DFT results

compound; system; method; remark; Rh 3d5/2 core-level binding energy relative to EF (calibrated against one experimental peak) [eV]; Rh 3d5/2 BE shift from the substrate signal [eV]
adsorbate-free Rh (111) facet; "surface Rh atom (bonded to 9 Rh, and to Cl and Si of the adsorbate; 0.1 Å above the adsorbate-free surface's top heavy atom) beside the adsorbed product of the step SiCl4 → SiCl3* + Cl*, 1.01 nm⁻² coverage"; RPBE ΔSCF on r2SCAN+rVV10 geometries; "its lab check passed, but had no case like this; the product may have lower forms"; 306.92; -0.30